GaInO3 in R32, +1.5% uniaxial strain along [0001], other dimensions held / PBEsol / energy relative to the unstrained structure 1.743 meV per atom / uniaxial tensile stress (negative in compression) 3.803 GPa
BaTeSe in Fmmm, No. 69, +1% (010) biaxial strain / PBEsol / energy relative to the unstrained structure 1.595 meV per atom / average in-plane stress (tensile positive) 0.886 GPa